Calculated properties

We ran vdW-DF on MnSe (R-3m) (-2% biaxial strain in the (0001) plane) and found that its net moment is 0.0 μB per atom.